Simulation summary

Ca3InN3 (P63/m), neutral H interstitial, 28-atom cell, from the pure elements
functional: r²SCAN
defect formation energy: -0.31 eV

Na2PdH4 (I4/mmm), neutral Pd vacancy, 28-atom cell, from the pure elements
functional: DFT-LDA
remark: doubtful: it includes the strain energy of another functional's geometry
defect formation energy: 2.26 eV

Sr2SbBr (R-3m)
functional: PET-MAD-S 1.6 (machine-learned potential)
bulk modulus: 26 GPa

Pt14RhCr (P4/mmm), neutral Pt vacancy defect (Vac_Pt) (site 1 of 5), 32-atom simulation cell
functional: GGA-PBEsol
remark: doubtful
net spin moment of the cell: 2.569 μB

CsTe (Pbam)
functional: SG4
mean electron mass: 0.94 m_e

In6CuSb2 (P-62m), (10-10) surface, 13.6 Å slab
functional: MACE-MPA-0 (machine-learned potential)
surface energy: 0.24 J/m2

SnZnCu2SSe3 (P1), Pb substitutional on Sn (Pb_Sn), on 1 of 4 sublattice sites
functional: HSE12
remark: doubtful
calculated widest gap near the Fermi level: 0.689 eV
observed: Cu2ZnSn(S0.25Se0.75)4 (alloy, kesterite, I-4): optical gap 1.1 eV (film, solar cell absorber, S/(S+Se) ratio by EDS, external quantum efficiency)

Ga6Al2P3As5 (Pm), neutral As vacancy (site 1 of 5), 32-atom cell
functional: vdW-DF-cx
remark: doubtful
net spin moment of the cell: 0.159 μB
largest spin moment on one atom: 0.035 μB